Calculated properties

NiBiSe in P213, (001) surface, 12.3 Å film by DFT-HSE06 (remark: doubtful: it includes the strain energy of another functional's geometry) => γ_surf 0.4 J m-2
Hf5Te4 in I4/m, W substituting for Hf (13-fold site), 1 in 15 by DFT-HSE06 => density of states N(E) averaged over approximately EF ± 0.4 eV 0.408 states/eV per atom
AlNiRhY2 in Imm2, (1 0 0) facet, 8.2 Å thick by mBEEF => WF 3.5 eV
HfTaSnSe6 in Cm, sheet, 2 layers by optB88-vdW => density of states N(E) averaged over approximately EF ± 0.2 eV 0.250 states/eV per atom
In2TaTi in P4/mmm, (1 1 0) facet, 4.1 Å thick by DFT-PBEsol => γ_surf 1.5 J m-2
BaGeIr in P4/nmm, (1 0 0) facet, 10.5 Å thick by DFT-PBEsol => density of states N(E) averaged over approximately EF ± 0.2 eV 0.619 states/eV per atom
Zr4Rh4InGa3 in Imm2 by DFT-PBEsol => bulk modulus B0 154 GPa
zinc-blende GaN in F-43m, Te at the Ga position, on 1 of 16 sublattice sites by r2SCAN+rVV10 (remark: doubtful: the moment doesn't fit the electron count, so bands are partly filled on this k-mesh) => calculated largest Eg near the Fermi energy 0.964 eV, calculated E_gap (HOMO-LUMO) 0.000 eV; vs measured: undoped GaN (cubic, F-43m): band gap = 3.3 eV
ordered AlAs0.6Sb0.4 in Cm by DFT-HSE06 => calculated VBM–CBM gap 1.7 eV
Br2HK in P6_3/mmc, (11-20) facet, 10.2 Å thick by DFT-HSE06 => conduction band minimum below the vacuum level 1.7 eV
Cd4S5SeZn2 in P3m1, Sb at the Cd position (site 1 of 4), on 1 of 12 sublattice sites by DFT (LDA) (remark: doubtful: the moment doesn't fit the electron count, so bands are partly filled on this k-mesh) => cell spin magnetic moment 0.773 μ_B, largest local spin magnetic moment μ_spin 0.160 μ_B
AgSe3Sn2Te in R-3m by optB88-vdW => density of states N(E) averaged over approximately EF ± 0.4 eV 0.407 states/eV per atom